Simulation summary

formula	symmetry	system	theory	density of states N(E) averaged over approximately E_F ± 0.4 eV [states/eV per atom]
cubic Hf4C3N	Pm-3m, cubic	Ta_Hf (next to 6 C), 1-in-16 replacement	PBE	0.198